Computed values

Pb(NO₃)(H₂O)₄+ + NO₃- = Pb(NO₃)₂(H₂O)₂ + 2 H₂O (in aqueous solution), ligand, in any protonation state: nitrate by PBE0-D3(BJ)/SMD//B3LYP-D4 with 12 explicit outer waters (remark: the same calculation in ωB97M-V/SMD missed its lab check; the method's mean absolute error on like measurements is 2.2 log units) => log10 of the complex formation constant at 25 °C 3.4
reaction RuO(EtCp)* → Ru(EtCp)* + O* on Ru(10-11) by harmonic transition-state theory on optB88-vdW//rev-vdW-DF2 (remark: the same calculation in rev-vdW-DF2 missed its lab check on barriers) => log10(kf/s⁻¹) at 200 °C 11.1, log10(kf/s⁻¹) at 300 °C 11.4, log10(kf/s⁻¹) at 400 °C 11.6, log10 of the reverse rate coefficient in s⁻¹ per surface site at 300 °C, for unit coverages of the reacting species 6.6
transition state of the gas-phase protolysis Ni(CH2CHCH2)Cp + HCOOH → Ni(HCOO)Cp + CH3CHCH2, via the spin-triplet route by ωB97X-D3(BJ) => magnitude of the imaginary wavenumber 1224 cm⁻¹, Hirshfeld group charge Q of the atoms originating from the first reactant 0.09 e, net unpaired spin population on the atoms from the first reactant 1.93
aqueous cleavage of the Si-N bond of SiCl(OH)2-NHSiH3 (a cluster model of nitride with leftover Cl) by water, neat H₂O, associative path, 3 added explicit H₂O by DLPNO-CCSD(T)/CBS//B3LYP-D4 plus ωB97M-V/SMD solvation (remark: this method missed its lab check; the change with temperature is unreliable; ωB97M-V's Si-N barriers are far below those from measured etch rates) => log10 of the Eyring rate constant per bond (s⁻¹) in pure water at 80 °C 1.5, log10 of the Eyring rate constant per bond (s⁻¹) in pure water at 160 °C 1.8
non-crystalline Ga-Zn oxide of metal composition Ga:Zn = 2:1, O atom (bonded to 3 Ga; 2.59 Å from the defect) at an O vacancy (charge +2; the missing O was bonded to 3 Ga; nearest metals Ga at 2.2 Å, Ga at 2.2 Å, Ga at 2.8 Å, Ga at 3.3 Å and Zn at 3.4 Å) by DFT-r2SCAN (remark: not checked against measurements; a learned potential made the glass; includes a lasting rearrangement of the glass; without the cell's charged background, about 0.2 eV higher per unit of positive charge; with the core hole its sign may differ) => initial-state oxygen 1s core-electron binding energy minus its mean value in the film without defects 0.55 eV, defect-induced initial-state shift in the O 1s binding energy of the same atom 0.57 eV
vacant O site in amorphous In–Ga–Zn oxide (In:Ga:Zn = 1:1:4), number of atoms: 156, sample index: 3 by HSE06 (relaxed in HSE06) + transition-state theory with r2SCAN prefactors (remark: a learned potential made the glass; not checked against measurements; the highest saddle's energy is only estimated) => activation energy for defect diffusion (charge +2, 100–400 °C) 1.41 eV, log10 of the Arrhenius prefactor of the diffusivity in cm²/s for charge +2 between 100 and 400 °C -1.4
hydroxylated monoclinic HfO2(-111), with 2.3 terminal OH, 2.3 bridging OH and 2.3 H2O per nm², etch step HCl(g) → Cl (on 1 Hf) + H (on 1 O) (HCl splitting its H-Cl bond, starting over Hf and O), 1.31 nm² cell by RPBE//r2SCAN+rVV10 (remark: not checked against measurements) => reaction energy with the separated reactants as the zero of energy -0.72 eV, reaction energy of the same dissociation from separated reactants to the lowest-energy product found (bonding may differ from the equation) -0.81 eV
methylated amorphous SiO2 (a model of SiOCH), with 2.8 Si-CH3 and 1.4 OH per nm², reaction O-H* + TiI4 → O-TiI3* + HI, 1.45 nm² cell, gas at 10 Pa by transition-state theory on r2SCAN+rVV10 (remark: this method missed its lab check on sticking probabilities; one patch of a glass that a learned potential made; the slab may have a lower form) => Arrhenius Ea of the reaction from the adsorbed state at 250 °C 0.34 eV, log10 of the frequency factor for reaction of the adsorbed molecule in s⁻¹ at 250 °C 12.3, log10 of the first-order rate constant for reaction of the adsorbed species, in s⁻¹, at 250 °C 9.1, log10 of the reverse rate constant in s⁻¹ at 250 °C 6.7, log10 of the fraction of impinging molecules that react at 250 °C -3.6
monoclinic (P21/c) Hf0.5Zr0.5O2 with Gd on 18.8% of the cation sites and compensating vacancies on 4.69% of the O sites, stress-free, one quasi-random Hf13Zr13Gd6O61 cell by r2SCAN+rVV10 (remark: not checked against measurements) => shortest axis of the pseudocubic unit cell 5.200 Å, pseudocubic lattice parameter bpc, with apc ≤ bpc ≤ cpc 5.228 Å, long-axis lattice parameter of the pseudocubic cell 5.338 Å
ZnO (zinc oxide) [P6₃mc], I2 stacking fault on (0001), electron concentration 10×10²⁰ cm⁻³ by LDA on r2SCAN geometries (remark: not checked against measurements) => fault energy per unit area 41.4 mJ/m²
InGaZnO₄ (IGZO) [P2/m], Pt_Ga, cations ordered, energetically most favourable configuration at each charge by DFT-r2SCAN (remark: the supercell may bias an open shell's anisotropy; not checked against measurements) => dE_f/dε for biaxial strain in the (001) plane, tension positive, q = 0 -99 meV/%, dE_f/dε (uniaxial stress ∥ [100], tensile ε > 0, q = 0) 34 meV/%
prereaction adduct in the vapor-phase silylation ScBr₃ + SiH₄ → Sc(SiH₃)Br₂ + HBr, singlet state by ωB97X-D3(BJ) => S − ΣS(free reactants) at 298 K, 1 bar -111.3 J/(mol K), internuclear distance R(Sc–H) of the additional bond between the two reactant fragments 2.08 Å, Mayer bond order of the additional Sc–H bond between the two reactants 0.24, Hirshfeld group charge Q of the atoms originating from the first reactant -0.18 e